{"formula": "a Ge dangling bond (backed by three Ge) near the interface of SiO2 on Ge(001)", "case": "1.1 Å into the Ge from interface 2, total charge 0, reaction: Ge• + H2O → Ge-OH + H", "xc": "r2SCAN+rVV10", "remark": "one path at one site in one model; the released atom ends up bonded, not free; a higher saddle may be missing; not checked against measurements", "energy at the top of the minimum-energy path relative to the unreacted neutral dangling bond and isolated H₂O [eV]": 1.09}